DFT results

compound	space group	case	method	result
Cu2InAlSSe3	P1	sulfur-site bromine (Br_{S}), site fraction 1/4	HSE06	calculated largest gap near E_F 1.195 eV; calculated HOMO-LUMO gap 0.000 eV
Sc2In3GaN6	Cm	-	HSE06	calculated largest gap near E_F 2.152 eV; calculated HOMO-LUMO gap 2.152 eV
Ba2YSnO6	Fm-3m	-	HSE06	isotropic Poisson ratio (VRH) 0.296
ZnGeO3	Pnma	germanium-site indium (In_{Ge}), site fraction 1/8	MACE-MPA-0+D3(BJ) (machine-learned potential)	energy of substitution 1.4 eV